LDA gives the point defect Al(Sc)⁰ in AlCSSc in Pmm2 (32-atom cell) a calculated maximum gap around the Fermi energy of 0.636 eV and a calculated occupied-unoccupied gap of 0.636 eV.
PBE predicts that the (110) surface of Zr2CN in P4/mmm (13.8 Å film) has a DOS at EF of 0.254 states/eV per atom.
revPBE predicts that the (11-20) surface of CdHgSSe in P3m1 (8.4 Å film) (remark: doubtful: it includes the strain energy of another functional's geometry) has a surface energy γ of 0.1 J m⁻².
PET-OMat-S (machine-learned potential) gives CoFeNi in Imm2 (remark: without LO-TO splitting) a highest optical phonon frequency at Γ of 279 cm-1.
PBEsol gives the point defect Te(Sb) in ordered In₀.₅Al₀.₅P₀.₅Sb₀.₅ in R3m (1 in 7) (remark: doubtful: it includes the strain energy of another functional's geometry) an energy of substitution of -0.2 eV.
LDA predicts that a sheet of Sc2Sb2SeS3Te2 (remark: doubtful) has an electron affinity (EA) of 5.0 eV.
PBEsol gives a 2D form of Ge₄H an a-axis length of 4.021 Å and a thickness between the outermost atoms of 13.63 Å.
PBEsol predicts that a (001)-oriented film of SiO₂ (silica) (about 9 Å thick) has an electron affinity (EA) of 4.5 eV.
PBE gives the (001) facet of MgO (magnesium oxide) in Fm3̄m (10.4 Å film) a VBM depth below vacuum of 5.2 eV. Measurements on MgO (Fm-3m) find an ionisation energy of 6.7 eV (MIES).
PBE predicts that the point defect Sb(Se) (next to 1 Mg and 3 Y) in ordered Y₂Mg₀.₅Zn₀.₅Se₄ in I4̄m2 (1 in 16) (remark: doubtful) has a M_tot per cell of 0.246 μB and a largest local spin magnetic moment μ_spin of 0.062 μB.
PBEsol gives Ag₂Ni₃Sn₂ in C2/m an a-axis length of 11.72 Å, a b of 3.991 Å, a c-axis length of 5.302 Å, a ρ_calc of 8.963 g/cm³, a mean nearest-neighbour (NN) spacing of 2.548 Å and a conventional-cell β of 110.0 degrees.
r2SCAN predicts that ordered Hf₀.₅Ti₀.₅O₂ in Pmmm has an a-axis length of 3.098 Å, a b of 6.649 Å, a c-axis length of 6.685 Å, a ρ_calc of 7.002 g/cm³, a mean nearest-neighbour (NN) spacing of 2.001 Å and an average distance between Hf and its 6 nearest neighbours of 2.050 Å. When Hf0.5Ti0.5O2 (Pbcn) is measured, the density is 7.21 g/cm³.
PBEsol predicts that B32 LiZn(111) surface (3.5 Å film) has a workfunction of 2.9 eV.
LDA gives Al₄CoLa(001) surface in Pmma (20.8 Å film) a DOS within ~0.2 eV of EF of 0.342 states/eV per atom.
PBEsol predicts that ScGe2NbO8 in I-4m2 has an average volume per atom of 11 Å^3/atom.
rVV10 predicts that the point defect V(Te)⁰ (site 2 of 4) in ordered Mg₀.₂₅Cd₀.₇₅Te in P3m1 (32-atom cell, from the pure elements) (remark: doubtful: it includes the strain energy of another functional's geometry) has a formation energy of 2.4 eV.
PBE predicts that CoNi₃Si₈ in Pm3̄m has a bulk elastic modulus of 151 GPa.
PBE predicts that B₂NP in Cm has a ΔHf of -0.4 eV/atom.
PBE gives the (100) surface of AlGa2PAs2 in Imm2 (6.0 Å film) an electron affinity (EA) of 4.8 eV.
optB88-vdW predicts that a sheet of TaSeTe in R3m (4 layers) (remark: doubtful) has a workfunction of 5.4 eV.
PBE0@PBE predicts that antifluorite lithium selenide(111) surface in Fm3̄m (3.4 Å film) has a VBM depth below vacuum of 5.7 eV.
PBEsol predicts that AlGaInSb₃(112̄0) surface in P3m1 (6.6 Å film) has a VBM depth below vacuum of 4.7 eV.
HSE06@PBE gives a sheet of Sb2OS2 in C2/m (2 layers) a calculated electronic band gap of 2.4 eV.
PBEsol gives the (100) surface of Rb2PdAgF6 in I4/mmm (12.2 Å film) a mean nearest-neighbour (NN) spacing of 2.198 Å, a film thickness (nucleus to nucleus) of 11.72 Å and a shortest nearest-neighbor distance of 1.941 Å.